First-principles data

With DD-r²SCAN, we obtain for B_C-H_i in 3C-SiC (F-43m) (global-minimum configuration found for each charge state) (remark: not checked against measurements) a lowest principal elastic dipole moment at charge 0 (positive sign: defect expands the lattice) of 6.4 eV, an intermediate eigenvalue of the elastic dipole tensor in charge state 0 (positive for lattice expansion) of 9.5 eV and a largest principal value of the elastic dipole tensor in charge state 0 (positive for lattice expansion) of 11.9 eV.

With DD-r²SCAN, we obtain for C_O-Mg_Hf in polar orthorhombic HfO2 (Pca21) (global-minimum configuration found for each charge state) (remark: not checked against measurements) a lowest principal value of the force dipole tensor at defect charge q = +4, Fermi level at the top of the valence band (positive when it dilates the crystal) of -3.3 eV, a P2 (principal elastic dipole components ordered P1 ≤ P2 ≤ P3, positive = expansive), q = +4, EF = E_VBM of 8.2 eV and a maximum principal elastic dipole, charge +4, EF − E_VBM = 0 (positive for expansion) of 20.6 eV.

With DD-r²SCAN, we obtain for O on N's site next to a vacancy of N in wurtzite GaN (P63mc) (in its lowest form at each charge) (remark: the pair may not be bound; not checked against measurements) a lowest principal value of the force dipole tensor at defect charge q = +2, Fermi level at the top of the valence band (positive when it dilates the crystal) of -3.7 eV, a P2 (principal elastic dipole components ordered P1 ≤ P2 ≤ P3, positive = expansive), q = +2, EF = E_VBM of 1.3 eV and a maximum principal elastic dipole, charge +2, EF − E_VBM = 0 (positive for expansion) of 3.6 eV.

With DD-r²SCAN, we obtain for B_C-B_C in C (Fd-3m) (global-minimum configuration found for each charge state) a lowest principal elastic dipole moment at charge 0 (positive sign: defect expands the lattice) of 7.8 eV, an intermediate eigenvalue of the elastic dipole tensor in charge state 0 (positive for lattice expansion) of 15.3 eV and a largest principal value of the elastic dipole tensor in charge state 0 (positive for lattice expansion) of 15.3 eV.

With DFT (r2SCAN), we obtain for F_O-V_La in hexagonal La2O3 (global-minimum configuration found for each charge state) (remark: the supercell may bias an open shell's anisotropy; not checked against measurements) a lowest principal value of the force dipole tensor at defect charge q = -3, Fermi level at the top of the valence band (positive when it dilates the crystal) of 2.7 eV, a P2 (principal elastic dipole components ordered P1 ≤ P2 ≤ P3, positive = expansive), q = -3, EF = E_VBM of 11.5 eV and a maximum principal elastic dipole, charge -3, EF − E_VBM = 0 (positive for expansion) of 11.5 eV.

With DFT (r2SCAN), we obtain for Al_Si-Fe_i in c-Si (global-minimum configuration found for each charge state) a lowest principal elastic dipole moment at charge 0 (positive sign: defect expands the lattice) of 3.4 eV, an intermediate eigenvalue of the elastic dipole tensor in charge state 0 (positive for lattice expansion) of 4.0 eV and a largest principal value of the elastic dipole tensor in charge state 0 (positive for lattice expansion) of 6.1 eV.

With hybrid DFT (HSE06), we obtain for V_O-V_O in theta-Al2O3 (global-minimum configuration found for each charge state) (remark: not checked against measurements) a lowest principal elastic dipole moment at charge 0 (positive sign: defect expands the lattice) of -12.1 eV, an intermediate eigenvalue of the elastic dipole tensor in charge state 0 (positive for lattice expansion) of -3.1 eV and a largest principal value of the elastic dipole tensor in charge state 0 (positive for lattice expansion) of -1.1 eV.

With DD-r²SCAN, we obtain for N_O-F_i in InGaZnO4 (indium gallium zinc oxide) (P2/m) (cation-ordered cell, minimum-energy defect configuration for every charge state) (remark: the pair may not be bound; the supercell may bias an open shell's anisotropy; not checked against measurements) a lowest principal value of the force dipole tensor at defect charge q = -1, Fermi level at the top of the valence band (positive when it dilates the crystal) of 5.7 eV, a P2 (principal elastic dipole components ordered P1 ≤ P2 ≤ P3, positive = expansive), q = -1, EF = E_VBM of 11.3 eV and a maximum principal elastic dipole, charge -1, EF − E_VBM = 0 (positive for expansion) of 15.8 eV.

Calculations on Pd_Cu-V_Cu in fcc Cu (ground-state configuration along the migration path) with DFT-PBEsol (remark: a rival form or path lies close; this method missed its lab check) yield a minimum principal component of the elastic dipole tensor (positive = expansive) of -1.2 eV, an intermediate eigenvalue of the elastic dipole tensor (positive for lattice expansion) of -0.2 eV and a largest principal value of the elastic dipole tensor (positive for lattice expansion) of 0.2 eV.

With hybrid DFT (HSE06), we obtain for N_i-N_i in wurtzite AlN (P63mc) (global-minimum configuration found for each charge state) (remark: not checked against measurements) a lowest principal value of the force dipole tensor at defect charge q = +2, Fermi level at the top of the valence band (positive when it dilates the crystal) of 15.8 eV, a P2 (principal elastic dipole components ordered P1 ≤ P2 ≤ P3, positive = expansive), q = +2, EF = E_VBM of 23.9 eV and a maximum principal elastic dipole, charge +2, EF − E_VBM = 0 (positive for expansion) of 33.4 eV.

With hybrid DFT (HSE06), we obtain for Cl_O-V_O in monoclinic ZrO2 (P21/c) (ground-state configuration along the migration path) (remark: a rival form or path lies close; not checked against measurements) a lowest principal value of the force dipole tensor at defect charge q = +1, Fermi level at the top of the valence band (positive when it dilates the crystal) of -2.7 eV, a P2 (principal elastic dipole components ordered P1 ≤ P2 ≤ P3, positive = expansive), q = +1, EF = E_VBM of 5.1 eV and a maximum principal elastic dipole, charge +1, EF − E_VBM = 0 (positive for expansion) of 18.1 eV.

Calculations on the point defect Bi_In in c-In2O3 (global-minimum configuration found for each charge state) with DFT (r2SCAN) (remark: not checked against measurements) yield a lowest principal elastic dipole moment at charge 0 (positive sign: defect expands the lattice) of 8.2 eV, an intermediate eigenvalue of the elastic dipole tensor in charge state 0 (positive for lattice expansion) of 10.3 eV and a largest principal value of the elastic dipole tensor in charge state 0 (positive for lattice expansion) of 11.6 eV.

With DFT-PBEsol, we obtain for the point defect As_Si in C11b MoSi2 (remark: not checked against measurements) a minimum principal component of the elastic dipole tensor (positive = expansive) of 0.9 eV, an intermediate eigenvalue of the elastic dipole tensor (positive for lattice expansion) of 4.7 eV and a largest principal value of the elastic dipole tensor (positive for lattice expansion) of 4.7 eV.

Calculations on the point defect K_i in alpha-quartz SiO2 (P3221) (global-minimum configuration found for each charge state) with DD-r²SCAN (remark: depends on the cell's size; not checked against measurements) yield a lowest principal value of the force dipole tensor at defect charge q = +1, Fermi level at the top of the valence band (positive when it dilates the crystal) of 4.7 eV, a P2 (principal elastic dipole components ordered P1 ≤ P2 ≤ P3, positive = expansive), q = +1, EF = E_VBM of 4.9 eV and a maximum principal elastic dipole, charge +1, EF − E_VBM = 0 (positive for expansion) of 11.5 eV.

With DFT (r2SCAN), we obtain for Sn_Ga-V_Ga in monoclinic Ga2O3 (global-minimum configuration found for each charge state) (remark: the supercell may bias an open shell's anisotropy; not checked against measurements) a lowest principal elastic dipole moment at charge 0 (positive sign: defect expands the lattice) of -4.4 eV, an intermediate eigenvalue of the elastic dipole tensor in charge state 0 (positive for lattice expansion) of 1.3 eV and a largest principal value of the elastic dipole tensor in charge state 0 (positive for lattice expansion) of 10.3 eV.

Calculations on B_Si-C_N in β-Si3N4 (global-minimum configuration found for each charge state) with DD-r²SCAN (remark: the supercell may bias an open shell's anisotropy; not checked against measurements) yield a lowest principal value of the force dipole tensor at defect charge q = -1, Fermi level at the top of the valence band (positive when it dilates the crystal) of -9.5 eV, a P2 (principal elastic dipole components ordered P1 ≤ P2 ≤ P3, positive = expansive), q = -1, EF = E_VBM of -3.0 eV and a maximum principal elastic dipole, charge -1, EF − E_VBM = 0 (positive for expansion) of -1.9 eV.